Simulation summary

Within r2SCAN, the (11-20) facet of Zn6Cu5Pd (space group #164) is found to have a work function of 4.77 eV.

The (001) facet of TlAu2Li (space group #51) was studied in r2SCAN, where its work function equals 3.58 eV.

The (11-26) surface of InGeTe2 (space group R-3m) was studied in r2SCAN+rVV10, where its work function equals 4.42 eV.

Within r2SCAN+rVV10, the (0001) facet of Bi2Te3-type In2Te3 is found to have a work function of 5.54 eV.

Within r2SCAN, the (01-12) surface of Ti3Nb2C3N2 (space group P-3m1) is found to have a work function of 3.45 eV.

Within r2SCAN, the (101) surface of Li2MgGa (space group P4/nmm) is found to have a work function of 3.09 eV.

The (510) facet of Ni7Co3 (space group #12) was studied in r2SCAN, where its work function equals 4.94 eV.

The (111) facet of BeZr2Si2As2 (space group #115) was studied in PBEsol, where its work function equals 4.13 eV.